Simulation summary

Calculations on the reaction NH2* + O* → NH* + OH* on Hf/N-terminated HfN(100) with optB88-vdW//rev-vdW-DF2 (remark: the same calculation in rev-vdW-DF2 missed its lab check) yield an activation energy relative to the separately adsorbed reactants of 0.52 eV.

With binary-encounter-Bethe (BEB) theory on G0W0 levels//ωB97X-D3(BJ), we obtain for gaseous SbCl2(OSiMe3) (name: dichloro(trimethylsiloxo)antimony) (remark: this method missed its lab check) a peak electron-impact TICS of 25.5 Å².

With binary-encounter-Bethe (BEB) theory on G0W0 levels//ωB97X-D3(BJ), we obtain for gaseous SnMe3(OSiMe3) (name: trimethyl(trimethylsiloxo)tin) (remark: not checked against measurements) a σ_ion (total, electron impact, 70 eV) of 28.6 Å², a σ_ion (total, electron impact, 100 eV) of 27.5 Å², a σ_ion (total, electron impact, 200 eV) of 21.3 Å², a σ_ion (total, electron impact, 500 eV) of 12.3 Å² and a σ_ion (total, electron impact, 1000 eV) of 7.39 Å².

With one-shot HSE06 on r²SCAN+rVV10 orbitals and geometries, we obtain for a free-standing (100) film of 6 cation layers cut from β (C2/m) Ga2O3 (indexed on a 12.2 × 3.0 × 5.8 Å cell, 2×1 cell, with 5 H2O taken up on each face per 35 Å² cell) (remark: not checked against measurements; some molecules are loosely bound and turn easily; sensitive to the arrangement of H; the k-mesh can miss a band edge) an ionisation potential referenced to the higher of the two faces' vacuum levels of 6.61 eV, a lower of the two faces' vacuum levels minus the valence band edge energy of 6.55 eV, a depth of the conduction band minimum below the higher of the two surface vacuum levels of 2.30 eV, an electron affinity of the surface with the lower vacuum level of 2.24 eV and a calculated band gap (counting any surface states) of 4.3 eV.

With DFT-HSE06, we obtain for a Zn substitutional on Si (Zn_Si) in zinc-blende SiGe (an ordered alloy, charge 0, spin 1, about C3v symmetry, nucleus: Si with 4 Ge at 2.39 to 2.41 Å, 4.68 Å from the atom with the most spin, mean of 3 alike) (remark: probably depends on the cell's size; the isotropic part lacks core polarization) an eigenvalue of A(²⁹Si) closest to zero of 0.11 MHz, a ²⁹Si principal hyperfine coupling constant (intermediate in magnitude) of -0.33 MHz and a ²⁹Si principal hyperfine coupling constant of largest magnitude of -3.56 MHz.

Calculations on a C substitutional on N neighboring an Al vacancy (C_N–V_Al) in wurtzite aluminium nitride (net magnetization 0 μB (q = +2), 1 μB (q = +1)) with DFT-HSE06 (remark: it has rearranged away from the named sites; the same atoms are lower as another defect; one charge is never the lowest (negative U); an unsure charge correction; such values missed their lab check) yield a PL band width W(0 K) for electron capture by the +2 state of 0.59 eV and a free-to-bound emission linewidth at 0 K (hole capture in charge state +1) of 0.62 eV.

Calculations on C2H6 adsorption on fluorinated bixbyite In2O3(111), bridging F coverage 3.4 nm⁻² (not dissociated, surface concentration 0.56E14 cm-2) with ωB97M-V//r²SCAN+rVV10 (remark: not checked against measurements) yield an adsorbate binding energy Eb (more negative = stronger binding) of -0.45 eV.

With ωB97M-V/SMD//B3LYP-D4, we obtain for Si-Si bond cleavage in SiF3-SiH(SiH3)2 (a cluster model of silicon) by OH⁻ in aqueous solution (3 additional explicit water molecules, 1 M etchant, associative mechanism) (remark: this method missed its lab check) a ΔG‡ at 25 °C (maximum rise in G from the reactants or any prior minimum) of 53.2 kJ mol⁻¹ and a log10 of the Eyring rate constant per bond (s⁻¹) at 25 °C and 1 M etchant of 3.5.

With DFT-r2SCAN, we obtain for the B-H interstitial pair in Ru (elemental ruthenium) [No. 194] (96-site supercell, B–H distance 2.33 Å, 3 shared host neighbors, B coordinated by 6 Ru and H by 6 Ru) an excess relaxation volume of the pair over the two separated defects combined of -0.1 Å3, a largest shift in position of any host atom of 0.13 Å, a QTAIM atomic charge q(B) of -0.04 e, a closest B-Ru contact of 2.01 Å, a QTAIM atomic charge q(H) of -0.19 e and a closest H-Ru contact of 1.86 Å.

Calculations on the ligand transfer F* + HCOOH → HCOO* + HF, which hands HCOO to a top Sc atom (originally bonded to 5 F) on ScF3(100) at its fivefold site (1.62 nm² cell) with rev-vdW-DF2//r²SCAN+rVV10 (remark: r2SCAN+rVV10 missed its lab check on barriers; a lower path may exist) yield an activation energy from the adsorbed state of 1.70 eV, an ETS relative to the separated reactants of 0.11 eV and a reverse barrier height referenced to the adsorbed products of 1.35 eV.

With DFT-HSE06, we obtain for a Pd substitutional on Sn (Pd_Sn) in cassiterite (tin(IV) oxide) (charge +1, spin 1/2, about C2v symmetry, nucleus: O with 1 Pd at 1.95 Å and 2 Sn at 2.27 Å, with the most spin) a ¹⁷O HFC principal value Aii (lowest in magnitude) of 54.9 MHz, a principal component of A(¹⁷O) with the second-largest magnitude of 60.2 MHz, a ¹⁷O principal hyperfine coupling constant (largest in magnitude) of -289 MHz and a core-polarization contribution to the ¹⁷O isotropic hyperfine coupling constant of 103 MHz.

With optB86b-vdW on r²SCAN geometries, we obtain for vacancy-mediated Cd diffusion in ZrB2 (zirconium boride) [No. 191] (Zr-site substitutional–vacancy pair, vacancy also on the Zr site) (remark: not checked against measurements; may not be converged with the cell's size) a solute–vacancy binding enthalpy at 0 K (positive when the pair is bound) of -0.02 eV.

With r²SCAN+rVV10, we obtain for pyridine adsorbed on GaAs(100)-(2×2), ending in As dimers with one H each (not dissociated, surface concentration 0.78E14 cm-2) a q_ads (Bader, net) of 0.01 e and an E_vac(after adsorption) − E_vac(before adsorption) of -0.67 eV.

Calculations on interstitial H near the nitrided SiO2/4H-SiC(11-20) interface (6.8 Å into the 4H-SiC from interface 2, bonded to 1 C at charge +1, bonded to 4 Si at charge -1) with DFT-r2SCAN (remark: one site in one model; a metastable level in HSE06; its depth differs with its charge; the same calculation in HSE06 missed its lab check) yield a trap energy ET − EV for the 0/-1 transition, with EV of 4H-SiC of 0.84 eV.

Calculations on the reaction of HF with Hf(OH)3–OHf(OH)3 (model compound for HfO2) that cleaves the Hf–O linkage in aqueous solution (no added explicit water, 1 mol L⁻¹ etchant, pathway initiated by coordination of the incoming group at the metal) with r²SCAN-D4/SMD//B3LYP-D4 (remark: this method missed its lab check; in ωB97M-V/SMD it lies below a neighboring minimum, so is no barrier from that side; includes the metal's uptake of water; the metal may hold too few waters; forms with a further bridge, which can be much lower, were left out) yield a TS3 free energy vs. free reactants (Hf-O bond rupture, 25 °C) of -28.0 kJ mol⁻¹.

Calculations on tetragonal (P42/nmc) ZrO2 with Ca on 6.25% of the cation sites and compensating vacancies on 3.12% of the O sites (clamped to the polar phase's (001) plane at +2% biaxial strain, in its own lowest orientation, one quasi-random Zr30Ca2O62 cell) with HSE06 on r²SCAN+rVV10 geometries (remark: not checked against measurements; the tetragonal cell is distorted, and is tetragonal only on average) yield a calculated band gap (counting any defect levels) of 5.4 eV.